First-principles data

Task: estimate the RPBE//rev-vdW-DF2 result for MoCl* dissociation to Mo* and Cl* on Mo(110) at a preadsorbed B coverage of 23.2 nm⁻² (surface cell area 1.12 nm²).
Answer: forward activation barrier from the adsorbed reactant 2.11 eV, transition-state energy relative to the separately adsorbed products 0.52 eV and ΔE_a,app (covered − clean), with gas-phase reference states -0.59 eV

Q: What does optB88-vdW//rev-vdW-DF2 give for the reaction Ru(C6H6)(chd)* → Ru(chd)* + C6H6* on Ru(0001) precovered with 3.8 NH per nm² (1.59 nm² cell, chd: 1,3-cyclohexadiene) (remark: the same calculation in rev-vdW-DF2 missed its lab check on clean surfaces' barriers; the path may rise further; only an estimate, as no saddle converged)?
A: The forward activation barrier from the adsorbed reactant is 0.92 eV.